CdMgSSe (#156), biaxial ε∥ = +1.5%, (0001) plane by HSE06@PBE -> theoretical smallest valence-to-conduction band gap at the same k-point 2.405 eV
Cs₂I₉NaPb₃ (#164) by HSE06 -> theoretical smallest valence-to-conduction band gap at the same k-point 2.011 eV
B4AsPN2 (P-42m) by PBEsol (remark: without LO-TO splitting) -> highest optical phonon frequency at Γ 964 1/cm
B₂Fe₅Ge (#140) by PET-OMat-S (machine-learned potential) -> bulk modulus 171 GPa